| compound | space group | system | theory | remark | result |
|---|---|---|---|---|---|
| a-Si$_{2}$N$_{2}$O whose surface holds 1.7 NH$_{2}$, 3.4 OH and 3.4 NH per nm² | - | surface O atom (bonded to Si, and to Hf of the adsorbate; accepting an H bond from N; 0.3 Å below the adsorbate-free surface's top heavy atom) beside intact adsorbed HfI4, surface concentration Γ = 0.85 nm⁻² | r2SCAN ΔSCF on r2SCAN+rVV10 geometries | its lab check passed, but had no case like this; one small patch, and a learned potential made the glass; the surface is metastable, as it has a lower form; a bond of the surface opens | core-level O 1s binding energy (from the vacuum level of the adsorbate-free surface, calibrated to one measured line) 535.32 eV; core-level O 1s binding-energy shift (relative to the substrate's own line) -1.03 eV; initial-state part of the O 1s shift (relative to the substrate's own line) -0.53 eV; final-state (screening) part of the O 1s shift (relative to the substrate's own line) -0.50 eV |
| CH$_{3}$OH* → CH$_{3}$* + OH* over Ru(0001) precovered with acetylacetonate at 2.5 nm⁻² | - | 1.59 nm² cell, acac: acetylacetonate | RPBE//rev-vdW-DF2 | the barrier may be too high, as the path starts above the reactants' lowest state; the barrier may be too low, as DFT didn't follow the whole path | reverse activation barrier from the separately adsorbed products 1.90 eV; energy of the transition state relative to the gas-phase reactant 1.58 eV |
| hydrogen-passivated silicon (001) 2×1 surface at +3.0% strain parallel to the surface | - | reaction H* + H* → H2(g) (recombinative desorption; both atoms leave one Si atom) with both atoms from the first of two neighbouring top atoms that aren't dimerised (SiH-H and SiH-H), lateral cell area of 2.51 nm² | RPBE//r2SCAN+rVV10 | r2SCAN+rVV10 missed its lab check on barriers; the saddle may be that of another motion | activation barrier (largest rise from a minimum to a saddle) 1.90 eV; reverse barrier (largest rise from a minimum to a saddle) 0.12 eV |
| ZB GaAs | - | vacancy–Zn complex ($\mathrm{V_{As}}$–$\mathrm{Zn_{Ga}}$), charge +1, spin 1/2, about Cs symmetry, nucleus: Ga with 3 As at 2.40 to 2.41 Å, 4.24 Å from the atom with the most spin, mean of 2 alike | HSE06 | this charge is never the stable one | net spin on the atom (in its Voronoi cell) 0.096 electrons; net s spin on the atom (in its PAW sphere) 0.002 electrons; net p spin on the atom (in its PAW sphere) 0.035 electrons; net d spin on the atom (in its PAW sphere) 0.001 electrons |
| m-HfO$_{2}$ | - | Nb–F complex ($\mathrm{Nb_{Hf}}$–$\mathrm{F_{O}}$), charge -1, spin 1/2, on the O site with 3 Hf at a mean 2.08 Å, about C1 symmetry, nucleus: Hf with 7 O at 2.01 to 2.29 Å, 4.01 Å from the atom with the most spin | DD-PBE0 on HSE06 geometries | hardly checked against measurements for such a metal; this charge is never the stable one; the isotropic part lacks core polarization | isotropic ¹⁷⁷Hf hyperfine coupling a 6.43 MHz; axial ¹⁷⁷Hf hyperfine coupling b (A∥ = a + 2b) 0.21 MHz |
| bare β-Si3N4(0001) | - | C atom (bonded to 3 H and C; C-C 1.51 Å) of intact adsorbed GaEt3, coverage 0.67 per nm² | PBEsol ΔSCF on r2SCAN+rVV10 geometries | not checked against measurements; the surface is metastable, as it has a lower form; partly dissociated, with a bond stretched by over 18%; at best metastable, as a reacted form is lower | core-level C 1s binding-energy shift (relative to C bonded to 3 H and C in gaseous GaEt3) 0.83 eV |
| ordered In$_{0.5}$Al$_{0.5}$P | P$\bar{4}$m2 | Ga incorporated on the In sublattice | r2SCAN with HSE06 band edges | - | only stable charge 0.00 e |
| a-GaZnO (Ga:Zn = 1:5) | - | O atom (bonded to 1 Ga and 3 Zn; 3.40 Å from the defect) at an O vacancy (charge 0; the missing O was bonded to 4 Zn; nearest metals Zn at 1.6 Å, Zn at 1.7 Å, Zn at 1.9 Å, Zn at 2.4 Å and Zn at 3.1 Å) | LAK on r2SCAN geometries | such values missed their lab check; a learned potential made the glass | quadrupole coupling C_Q of ¹⁷O 4.64 MHz |
| adsorbate-free Mo(110) | - | band of the symmetric Mo-F stretch of F bonded to three Mo (one mode per cell) at the reacting site before the step F* + BF2* → BF3 (earlier: BF3 dissociates at its bond to F), A$_{cell}$ = 1.1 nm² | r2SCAN+rVV10 | - | mean length of the stretching bonds 2.176 Å; Cartesian force constant between the bond's two atoms (along the bond) 6.0 eV/Å² |
| SiO$_{2}$ | - | lattice Si atom given an initial recoil energy, α-quartz phase, one run, 35.7 eV primary knock-on atom with 4 bonds to O, 180 atoms, T = 0 K, initial velocity along [0.27 -1 0.73 -0.64] at 49° to one of its bond vectors, aimed 1.2 Å off the O atom 3.3 Å ahead | PBEsol on r2SCAN geometries | not checked against measurements | potential energy over the perfect crystal's (at the trajectory's highest frame) 27.14 eV |
| OSG network (SiCOH) of composition Si$_{22}$C$_{22}$O$_{33}$H$_{66}$ with as many CH3 groups as silicon atoms | - | reaction Si-O + CH3OH → Si-OCH3 + H-O of one molecule with one Si-O bond, in the final state after cleaving one typical 1.63 Å bond of a 148° Si–O–Si bridge, attacked Si center with 3 O and 1 C ligands, leaving O linked to 2 Si | r2SCAN+rVV10 | the glass is a bond-switching model | Bader charge of the attacked Si 3.14 e; Bader charge of the leaving O -1.50 e; Bader charge of the molecule's O -1.39 e; Bader charge of the transferred H 0.67 e |
| Si substituting for one Ni atom 5.2 Å beneath the (100) surface of ferromagnetic Ni | - | - | rev-vdW-DF2 | - | height of Si above the clean surface's top atoms -5.20 Å; displacement of Si from the lattice site 0.00 Å; distance from Si to the nearest Ni 2.45 Å; Bader charge of Si 0.48 e; change in the slab's magnetic moment -2.7 μB; largest displacement of a host atom 0.01 Å |
| reaction HfI4(g) + 7/3 SiH3CH3(g) → HfSi(s) + 4/3 SiI3CH3(g) + 3 H2(g) + CH4(g) | - | - | r2SCAN+rVV10//rev-vdW-DF2 | this method missed its lab check, putting depositions too far uphill | electronic reaction energy 0.05 eV; reaction free energy with each gas at 1 bar (200 °C) -0.78 eV; reaction free energy with each gas at 1 bar (300 °C) -0.95 eV; reaction free energy with each gas at 1 bar (400 °C) -1.12 eV |
| 3C-SiC (F-43m) with Mn on 3.12% of the Si sites (1.5×10²¹ cm⁻³) | - | periodic array of neutral dopants, at the undoped r2SCAN lattice, no spin-orbit coupling | HSE06 on r2SCAN geometries | not checked against measurements | calculated mean energy of the lowest majority-spin Mn d level in the gap (above the valence band edge) 1.49 eV; calculated bottom of the lowest majority-spin Mn d level in the gap (above the valence band edge) 1.49 eV; calculated top of the lowest majority-spin Mn d level in the gap (above the valence band edge) 1.49 eV; filling of the lowest majority-spin Mn d level in the gap 100 %; share on Mn of the lowest majority-spin Mn d level in the gap 44 % |
| a free-standing (110) film of 4 cation layers cut from α-PbO2-type (Pbcn) SnO2 | - | indexed on a 4.7 × 5.7 × 5.2 Å cell, with 2 HF taken up on each face per 39 Å² cell | PBEsol on r2SCAN+rVV10 geometries | not checked against measurements | surface energy (mean of both faces, relative to the crystal and free HF at 0 K) -0.43 J/m²; energy relative to the bulk rutile (P42/mnm) phase and free HF at 0 K -89.0 meV per cation; energy of the crystal that it was cut from relative to the bulk rutile (P42/mnm) phase 42.4 meV per cation; energy change from the bare film (per HF taken up, negative if favorable) -2.161 eV |
| the gas-phase dissociative electron attachment e⁻ + LaH(iPr)2 → LaH(iPr)⁻ (rearranged) + iPr | - | - | CCSD(T)//ωB97X-D3(BJ) | not checked against measurements; spin-contaminated | thermochemical threshold energy at 0 K 1.80 eV |